PBEsol predicts that Cu substituting for Au (site 2 of 2) in ScRhAu2 in I-4m2 (1 in 16) has a substitution energy E_sub of 0.57 eV.
r2SCAN+rVV10 predicts that V(Hf)^× (site 2 of 2) in Hf2SnS4Se2 in Cm, No. 8 (27-atom cell) has a theoretical largest gap near EF of 0.721 eV and a theoretical energy gap between occupied and unoccupied states of 0.721 eV.
PET-OMat-S (machine-learned potential) predicts that Ga2B3N3As2 in Cm, No. 8 has a GH of 80.31 GPa, a VRH Young's modulus of 205.8 GPa and a Hill-averaged Poisson ratio of 0.281.
HSE06 predicts that Ga(Sn) in K2NbSnO6 in Fm-3m, No. 225 (1 in 4) has a substitution energy E_sub of 2.43 eV.
mBEEF gives the (11-20) surface of CaScSe2 in R-3m (7.9 Å film) a density of states N(E) averaged over approximately EF ± 0.2 eV of 0.631 states/eV per atom.
PBEsol gives MgZnTe2 in Pm, No. 6 a hole effective mass mh* harmonically averaged over directions of 0.333 mₑ.
PBEsol gives the (010) surface of Rb2LiVS4 in Fddd (13.0 Å film) an ionization potential of 5.12 eV.
HSE12s gives LaVN2 in P3121, No. 152 a theoretical band gap Eg of 0.00 eV.
BEEF-vdW predicts that a (101)-oriented Ir5InGa4 surface in P4/mmm, No. 123 (11.8 Å film) (remark: doubtful: it includes the strain energy of another functional's geometry) has a specific surface energy of 1.96 J/m2.
HSE06 gives a (11-20)-oriented MgZn3Te4 surface in P3m1, No. 156 (4.3 Å film) a mean nearest-neighbour (NN) spacing of 2.600 angstrom, a slab thickness d between the centres of the outermost atoms of 2.862 angstrom and a shortest interatomic distance of 2.579 angstrom.
PBEsol+DMFT gives Co11Pb4Si in Pm-3m, No. 221 a max. long-lived d moment (PM state) of 1.788 μB, a largest instantaneous d-shell moment m_inst of 1.924 μB and a m*/m_band of 2.104.
r2SCAN gives a (10-10) surface slab of Mn2AlO6 (about 8 Å thick (on the ordered crystal's own axes), with Cr for the outermost Mn) (remark: doubtful) an EA of 6.47 eV.
LDA gives Ta2W2S3Se5 in P3m1, No. 156 a density of states N(E) averaged over approximately EF ± 0.4 eV of 0.354 states/eV per atom.
HSE06 predicts that LaZnAl in C2/m, No. 12 has a density of states N(E) averaged over approximately EF ± 0.4 eV of 0.420 states/eV per atom, a GH of 42.90 GPa, a VRH Young's modulus of 102.7 GPa, a Hill-averaged Poisson ratio of 0.197, a longitudinal sound speed in the polycrystalline material of 4.558 km s⁻¹ and a polycrystalline transverse sound velocity of 2.800 km s⁻¹.
r2SCAN gives ScZrFeGe2 in C2/m a cell volume per atom of 16.8 A^3/atom.
r2SCAN gives a (110)-oriented Sr4PbS5 surface in I4/m, No. 87 (20.0 Å film) an ionization potential of 4.03 eV.